First-principles data

- monoclinic HfO2(010) between W(110) electrodes, Hf atom (bonded to 5 O at 2.02 to 2.50 Å and 1 W at 2.92 Å; 2.5 Å into the monoclinic HfO2(010) from the electrode's outer plane) in a stack: LAK ΔSCF on r2SCAN geometries (remark: atoms' shifts narrowly missed their lab check; one small model of the interface; a final state screened by an electron from the metal, up to 1 eV under the poorly screened one; the oxide's binding energies are probably too high) difference of the Hf 4f binding energy from that of gaseous HfF4 (the solid's counted from the Fermi level, and the gas's from the vacuum level) -9.70 eV
- [NbOF5]²⁻ anion in water, singlet octahedral complex: B3LYP-D4/C-PCM with no outer waters zero-point energy 30.6 kJ/mol, coordination number of Nb 6
- diamond cubic Si in Fd-3m, cubic, Sb_Si-Cl_i complex, spin-polarized, total moment 1 μB at charge state +1 and 0 μB at charge state 0, not the lowest-energy structure but a metastable one at charge state 0: r²SCAN (remark: one charge is never the lowest (negative U); the pair isn't bound at some charges) mass-weighted displacement ΔQ between the charge states (+1/0) 7.05 amu^½ Å, largest displacement of an atom between the charge states (+1/0) 0.94 Å
- H atom loss from gaseous BH2(NH2) to form BH(NH2): B2GP-PLYP-D3(BJ)//ωB97X-D3(BJ) (remark: not checked against measurements) bond dissociation energy at 0 K 4.45 eV
- gas-phase formation of MoH(O)2Br and BH2Br from MoO2Br2 and BH3 via ligand exchange: ωB97X-D3(BJ) Mo-Br distance (reacting bond in the first reactant) 2.38 Å, Mo-Br Mayer bond order (reacting bond in the first reactant) 1.03, Hirshfeld charge on the Mo in the first reactant 0.83 e, B-H distance (reacting bond in the second reactant) 1.20 Å, B-H Mayer bond order (reacting bond in the second reactant) 0.98, Hirshfeld charge on the B in the second reactant 0.18 e
- a Si dangling bond (backed by two Si and one O) near the interface of SiO2 on Si(001) (model 3), 0.7 Å into the Si from interface 2, total charge 0, reaction: Si• + H2O → Si-OH + H: LC-ωPBE (remark: one path at one site in one model; the released atom ends up bonded, not free; an end point may not be fully relaxed; more than one step, with one saddle converged; the path dips below its end; not checked against measurements) reverse barrier 0.87 eV
- sixfold-coordinated site on ScF3(100), reaction ScI* + F* + HI(g) → ScI2* + HF(g) at a top Sc atom (originally bonded to 6 F), 1.62 nm² supercell: HSE06-D3(BJ)//r2SCAN+rVV10 (remark: not checked against measurements) reaction energy of the ligand's uptake -0.15 eV
- β-Si3N4(0001) slab carrying 6.0 OH and 6.0 NH surface groups per nm², reaction O-H* + Hf(NO3)4 → O-Hf(NO3)3* + HNO3, surface cell area 1.50 nm², p = 10 Pa: transition-state theory on r2SCAN+rVV10 (remark: this method missed its lab check on sticking probabilities; the slab has a lower form) log10 of the reverse rate constant in s⁻¹ (250 °C) 12.8, log10 of the reaction probability per collision (250 °C) -1.0
- splitting of surface-bound CH3CH2OH into surface-bound CH3CH2O and one H adatom on Ru(0001) with C6H5C2H5 preadsorbed at an areal density of 1.3 nm⁻², 1.59 nm² cell, PhEt: ethylbenzene: harmonic transition-state theory on rev-vdW-DF2 (remark: this method missed its lab check on clean surfaces' barriers) log10 of the forward rate constant in s⁻¹ (200 °C) 7.8, log10 of the forward rate constant in s⁻¹ (300 °C) 8.8, log10 of the forward rate constant in s⁻¹ (400 °C) 9.4, log10 of the backward rate constant in s⁻¹ (300 °C, per site at unit coverages) 2.3
- near-interface V_O, monoclinic HfO2(001) on amorphous SiO2, 0.2 Å into the monoclinic HfO2 from interface 1, total charge +1, reaction: H in the O vacancy → the vacancy + H on a nearby anion: r2SCAN + transition-state theory with a kT/h prefactor (remark: one path at one site in one model; a route with other bond changes is lower; not checked against measurements) log10 of the zero-point-corrected forward rate per second (at 125 °C) -14.0, log10 of the zero-point-corrected forward rate per second (at 400 °C) -2.7, log10 of the zero-point-corrected reverse rate per second (at 125 °C) 7.4, log10 of the zero-point-corrected reverse rate per second (at 400 °C) 9.9
- gaseous ZnCl(StBu), name: (tert-butanethiolato)chlorozinc: binary-encounter-Bethe (BEB) theory on Hartree-Fock orbitals with an ωB97M-V threshold (remark: not checked against measurements) peak total electron-impact ionization cross section 19.4 Å², electron energy at the peak of the ionization cross section 73 eV
- 4L WS2 (AbA-CaC-BcB-CbC), atomic planes listed from the bottom, A/B/C for anions and a/b/c for cations: r2SCAN+rVV10 (remark: not checked against measurements) share of the conduction band minimum on layer 1 from the bottom 5 %, share of the conduction band minimum on layer 2 from the bottom 22 %, share of the conduction band minimum on layer 3 from the bottom 47 %, share of the conduction band minimum on layer 4 from the bottom 26 %